First-principles data

BaMoO3 (R-3m), neutral Mo monovacancy (V_Mo) (site 1 of 2), 30-atom cell, from the pure elements; DFT-r2SCAN; defect formation energy -0.51 eV
GdPt2Si2 (100) surface (P4/nmm), 4.2 Å film; DFT-r2SCAN; net magnetization 1.44 μB/atom